Simulation summary

monoclinic Nb$_{3}$AsP$_{2}$ in Cm, No. 8, C-for-As substitution (C$_{\mathrm{As}}$) (site 1 of 2), 25% C doping | LAK | density of states N(E) averaged over approximately E$_{F}$ ± 0.4 eV: 0.281 states/eV per atom
Mg3CdS4 in R3m, Cu substituting for Cd, under -1.5% of biaxial strain in the (111) plane, 1 in 4 | GGA-PBEsol (remark: doubtful) | net spin magnetic moment per cell: 0.999 Bohr magnetons
orthorhombic RbBaI$_{3}$ in Pnma, No. 62 | vdW-DF-C09 | hole effective mass (harmonic mean over directions): 0.943 mₑ
ZrSn3Se8 in P-3m1, sheet, 2 layers | r2SCAN+D3(BJ) | mean nearest-neighbour (NN) spacing: 2.698 Å | out-of-plane distance between the outermost atoms: 9.401 Å | average interlayer spacing: 6.232 Å
C49 TiSi2 in Cmcm, (001) surface, 5.3 Å film | GGA-PBEsol | mean nearest-neighbour (NN) spacing: 2.476 Å | slab thickness between the outermost nuclei: 3.747 Å | smallest interatomic separation: 2.374 Å
Cu2Zn in Cmcm, (001) surface, 3.7 Å film | revPBE+D3(BJ) | work function: 4.34 eV
rhombohedral HfZr$_{3}$CN$_{3}$ in R3m, No. 160, O-for-N substitution (O$_{\mathrm{N}}$) (site 2 of 3), 1 in every 12 substituted | r2SCAN meta-GGA | substitutional energy: -1.66 eV
trigonal In$_{2}$AlP$_{3}$ in P-3m1, No. 164, neutral In monovacancy (V$_{\mathrm{In}}$), 24 atoms per supercell, pure elements as reference | vdW-DF-cx (remark: doubtful: it includes the strain energy of another functional's geometry) | E$_{f}$: 2.05 eV